{"compound": "SnCuY₃SeS₆", "space_group": "P1, triclinic", "system": "middle pair", "method": "HSE", "calculated maximum gap around the Fermi energy [eV]": 2.552, "calculated energy gap between occupied and unoccupied states [eV]": 2.552, "binding energy Eb of the defect pair (negative for attraction) [eV]": -0.034}
{"compound": "MgLi₂I₄", "space_group": "Cmmm, orthorhombic", "method": "HSE", "calculated maximum gap around the Fermi energy [eV]": 4.414, "calculated energy gap between occupied and unoccupied states [eV]": 4.414}